Simulation summary

| crystal | space group | case | method | remark | top optical phonon [cm⁻¹] |
|---|---|---|---|---|---|
| Mn2K2STeSe | Cm | - | MACE-MPA-0 (machine-learned potential) | without LO-TO splitting | 333 |
| C<sub>6</sub>H<sub>12</sub>N<sub>2</sub>S<sub>4</sub> | #2 | P = 2 GPa | r2SCAN+D3(BJ) | without LO-TO splitting | 3270 |
| MnRhAgSn | #216 | - | MACE-MPA-0 (machine-learned potential) | without LO-TO splitting | 165 |
| GaB<sub>4</sub>AsSb<sub>4</sub> | #160 | - | PET-OMAD-S (machine-learned potential) | without LO-TO splitting | 614 |
| AuIn4P2 | C2/m | - | SevenNet-0 (machine-learned potential) | without LO-TO splitting | 257 |
| K2LiCrH6 | P-3m1 | - | PBEsol | without LO-TO splitting | 1514 |
| KTP-type RbTiPO<sub>5</sub> | - | P = 2.5 GPa | PBEsol | without LO-TO splitting | 1105 |
| Rh<sub>5</sub>Pt | #65 | - | HSE06 | without LO-TO splitting | 240 |
| Sr4MgS5 | I4/mmm | - | PBEsol | without LO-TO splitting | 341 |
| GeSb2Se2Te2 | R-3m | - | PBEsol | without LO-TO splitting | 171 |
| Ba<sub>3</sub>CaRu<sub>2</sub>Se<sub>9</sub> | #164 | - | MACE-MPA-0 (machine-learned potential) | without LO-TO splitting | 242 |
| Co<sub>2</sub>Ir<sub>4</sub>GaAl | #123 | - | r2SCAN+rVV10 | without LO-TO splitting | 347 |
| TiMnIrGe | F-43m | - | MACE-MPA-0+D3(BJ) (machine-learned potential) | without LO-TO splitting | 270 |
| Ni<sub>3</sub>Au<sub>2</sub>Ga<sub>2</sub> | #166 | - | PET-OMat-S (machine-learned potential) | without LO-TO splitting | 248 |
| PbSn<sub>2</sub>Te<sub>3</sub> | #164 | - | PET-OMat-S (machine-learned potential) | without LO-TO splitting | 128 |
| BaZnPb<sub>6</sub> | #123 | - | PET-MAD-S 1.6 (machine-learned potential) | without LO-TO splitting | 97 |